Computed values

formula & case & functional & remark & final-state length of the newly formed N–H bond [Å] \\
\hline
β-Si3N4(0001) with 6.0 OH and 6.0 NH per nm² & etch step (*N)SiF3 + HF(g) + NH3(g) → *NH + NH3(g) + SiF4(g) (HF breaking the last Si-N back bond, with NH3 as the proton's relay; once the site has reacted with 2 HF), 1.50 nm² cell & r2SCAN+rVV10 & the surface is metastable, as it has a lower form & 1.01 \\